crystal; system; method; result
gaseous SrCp; name: (cyclopentadienyl)strontium; ωB97M-V//ωB97X-D3(BJ); "Sr 5s share of the orbital emptied by vertical ionization 90 %; share of the orbital emptied by vertical ionization that lies outside the free atoms' occupied shells 7 %; root-mean-square radius of the orbital emptied by vertical ionization 2.5 Å"
gaseous Sr(O2CH); name: (formato)strontium; ωB97M-V//ωB97X-D3(BJ); "Sr 5s share of the orbital emptied by vertical ionization 84 %; share of the orbital emptied by vertical ionization that lies outside the free atoms' occupied shells 12 %; root-mean-square radius of the orbital emptied by vertical ionization 2.4 Å"
gaseous SrI; name: strontium monoiodide; ωB97M-V//ωB97X-D3(BJ); "Sr 5s share of the orbital emptied by vertical ionization 84 %; I 5p share of the orbital emptied by vertical ionization 5 %; share of the orbital emptied by vertical ionization that lies outside the free atoms' occupied shells 9 %; root-mean-square radius of the orbital emptied by vertical ionization 2.4 Å"
gaseous SrCl; name: strontium monochloride; ωB97M-V//ωB97X-D3(BJ); "Sr 5s share of the orbital emptied by vertical ionization 86 %; share of the orbital emptied by vertical ionization that lies outside the free atoms' occupied shells 10 %; root-mean-square radius of the orbital emptied by vertical ionization 2.4 Å"